Calculated properties

Within DFT-r2SCAN, Co3Cu(11-20) surface [R-3m, No. 166] (3.7 Å thick layer) is found to have a mean distance to the nearest neighbour of 2.321 Å, a distance between the film's outermost nuclei of 2.432 Å and a shortest distance between two atoms of 2.208 Å.
Within DFT-PBEsol, the (100) surface of MnNi3 [I4/mmm] (8.8 Å film) is found to have a mean distance to the nearest neighbour of 2.431 Å, a distance between the film's outermost nuclei of 7.166 Å and a shortest distance between two atoms of 2.390 Å.
Within DFT-r2SCAN, the (001) surface of CsI4 [P21/c] (5.1 Å film) is found to have a mean distance to the nearest neighbour of 3.091 Å, a distance between the film's outermost nuclei of 4.798 Å and a shortest distance between two atoms of 2.819 Å.
C4Ti2VW(010) surface [C2/m, No. 12] (6.0 Å thick layer) was studied in DFT-r2SCAN, where its mean distance to the nearest neighbour equals 2.011 Å, its distance between the film's outermost nuclei equals 4.579 Å and its shortest distance between two atoms equals 1.921 Å.
Within DFT-PBEsol, a (110) film of Sc2PtPd (about 9 Å thick, with Ni for the outermost Pd) is found to have a mean distance to the nearest neighbour of 2.657 Å, a height between the outermost atoms of 6.897 Å and a distance from a replaced site to the nearest atom of the rest of the film of 2.523 Å.
Within DFT-r2SCAN, the (11-20) surface of ScPtNiGa [P-6m2] (10.4 Å film) is found to have a mean distance to the nearest neighbour of 2.528 Å, a distance between the film's outermost nuclei of 8.320 Å and a shortest distance between two atoms of 2.409 Å.
Within DFT-r2SCAN, AlAs2Ga3N2(010) surface [Cm, No. 8] (8.9 Å thick layer) is found to have a mean distance to the nearest neighbour of 2.034 Å, a distance between the film's outermost nuclei of 8.315 Å and a shortest distance between two atoms of 1.822 Å.
Rh2ScZr(110) surface [Fm-3m, No. 225] (6.8 Å thick layer) was studied in DFT-r2SCAN, where its mean distance to the nearest neighbour equals 2.736 Å, its distance between the film's outermost nuclei equals 4.831 Å and its shortest distance between two atoms equals 2.652 Å.
Within DFT-PBEsol, a film, in (010) orientation, of AgAuCuSn (~9 Å thick, indexed on the ordered crystal's axes, outermost Ag replaced by Pd) is found to have a mean distance to the nearest neighbour of 2.699 Å, a height between the outermost atoms of 7.099 Å and a distance from a replaced site to the nearest atom of the rest of the film of 2.653 Å.
Within DFT-r2SCAN, N5Sc4Y(100) surface [C2/m, No. 12] (18.6 Å thick layer) is found to have a mean distance to the nearest neighbour of 2.175 Å, a distance between the film's outermost nuclei of 17.29 Å and a shortest distance between two atoms of 2.015 Å.
Within DFT-HSE06, the (11-20) surface of KLi2As [R-3m] (11.0 Å film) is found to have a mean distance to the nearest neighbour of 2.665 Å, a distance between the film's outermost nuclei of 8.934 Å and a shortest distance between two atoms of 2.362 Å.
NiPtW(110) surface [I4mm, No. 107] (5.8 Å thick layer) was studied in DFT-r2SCAN, where its mean distance to the nearest neighbour equals 2.573 Å, its distance between the film's outermost nuclei equals 3.954 Å and its shortest distance between two atoms equals 2.487 Å.
IrNiScY(110) surface [F-43m, No. 216] (4.6 Å thick layer) was studied in DFT-r2SCAN, where its mean distance to the nearest neighbour equals 2.604 Å, its distance between the film's outermost nuclei equals 2.894 Å and its shortest distance between two atoms equals 2.580 Å.
La3P2Pt3(110) surface [Cmcm, No. 63] (7.8 Å thick layer) was studied in DFT-r2SCAN, where its mean distance to the nearest neighbour equals 2.528 Å, its distance between the film's outermost nuclei equals 7.438 Å and its shortest distance between two atoms equals 2.311 Å.
The (100) surface plane of yttrium tantalate (YTaO4) [Pmn21, No. 31] (10.6 Å thick layer) was studied in DFT-HSE06 (remark: doubtful: the cells may differ in a second way, such as a distortion that only some of them made, so their differences needn't come from the stated change), where its mean distance to the nearest neighbour equals 1.945 Å and its shortest distance between two atoms equals 1.742 Å.
Within DFT-PBEsol, a film, in (100) orientation, of InPd2Y2 (~8 Å thick, outermost Pd replaced by Cu) is found to have a mean distance to the nearest neighbour of 2.733 Å, a height between the outermost atoms of 6.119 Å and a distance from a replaced site to the nearest atom of the rest of the film of 2.621 Å.